Crystal & Space group & Method & Remark & Formation energy per atom [eV atom⁻¹] \\
\hline
SnCaAg$_2$Cl$_6$ & R3, #146 & PET-MAD-S 1.6 (machine-learned potential) & - & -1.40 \\
monoclinic BePbSn₂Te₄ & P2/m, monoclinic & HSE06 & - & -0.13 \\
MoNbSiGe & Pmm2, #25 & PBEsol & - & -0.28 \\
Al$_4$CdAs$_4$Se & R3m, #160 & PET-OMat-S (machine-learned potential) & - & -0.50 \\
Sn$_8$AuAg & C222, #21 & mBEEF & - & -0.01 \\
Ru$_2$ZrSc & Fm$\bar{3}$m, #225 & PBEsol & - & -0.62 \\
Nb3Pt2 & I4/mmm & HSE06 & - & -0.62 \\
Mg2ZnSSe2 & P3m1 & PBEsol & - & -1.07 \\
RbKS & P4$_2$/mmc, #131 & PBEsol+D3 & - & -1.30 \\
PbFBr & P4/nmm & r2SCAN+SOC & - & -1.81 \\
Zn$_2$Sc & Cmmm, #65 & r2SCAN+D3(BJ)-ATM & - & -0.42 \\
PtCo$_4$Ti & F$\bar{4}$3m, #216 & r2SCAN & doubtful & -0.31 \\
Mo2PtNi & Pmmm & HSE06 & doubtful: it includes the strain energy of another functional's geometry & -0.09 \\
MgSbS$_2$Br & C2/m, #12 & PET-OMat-S (machine-learned potential) & - & -0.92 \\
LiHSe & Ama2 & LDA & - & -0.68 \\
La4Ge2Br3Cl & Cm & rVV10 & - & -1.71 \\
ordered Mg$_{0.5}$Cd$_{0.25}$Zn$_{0.25}$Se & Cm, #8 & PBEsol & - & -0.90 \\
Cs$_2$SiAs$_2$ & Ibam, #72 & HSE06 & - & -0.54 \\
Ca2MgSe3 & Cc & r2SCAN+rVV10 & doubtful: it includes the strain energy of another functional's geometry & -1.79 \\
InZn$_2$LaGe & Imm2, #44 & PET-MAD-S 1.6 (machine-learned potential) & - & -0.51 \\
HfNbCN & I$\bar{4}$m2, #119 & HSE06 & - & -1.19 \\
MoNa$_2$Br$_6$ & R$\bar{3}$, #148 & TM & doubtful: it includes the strain energy of another functional's geometry & -1.18 \\
Cd4S2SeTe & P4mm & PBEsol & - & -0.43 \\
Al$_2$CuPt & Cmme, #67 & HSE06 & doubtful: it includes the strain energy of another functional's geometry & -0.72 \\
Nb$_3$Ge$_5$As & C2, #5 & HSE06 & - & -0.41 \\
VLiRbKTe$_4$ & I$\bar{4}$, #82 & LDA & - & -0.61 \\
Zn$_3$BeTe$_4$ & I$\bar{4}$2m, #121 & PBEsol & - & -0.38 \\
ordered In$_{0.6}$Al$_{0.4}$As$_{0.2}$Sb$_{0.8}$ & R3m, #160 & MS0 & doubtful: it includes the strain energy of another functional's geometry & -0.21 \\
CuHg2GaSeS3 & P1 & PET-OMAD-S (machine-learned potential) & - & -0.38 \\
ordered HfSSe$_{0.5}$Te$_{0.5}$ & P3m1, #156 & rev-vdW-DF2 & - & -1.45 \\
CuGd$_3$O$_6$ & P$\bar{1}$, #2 & PBEsol & - & -2.84 \\
CuGePO & R3m, #160 & SevenNet-0 (machine-learned potential) & - & -0.44 \\